Si-I, S_Si, charge +1, spin 1/2, about C3v symmetry, nucleus: Si with 3 Si at 2.35 Å and 1 S at 2.45 Å, with the most spin, mean of 3 alike; PBEsol on HSE06 geometries (remark: the isotropic part lacks core polarization); isotropic ²⁹Si hyperfine coupling a: -20.3 MHz; axial ²⁹Si hyperfine coupling b (A∥ = a + 2b): -10.5 MHz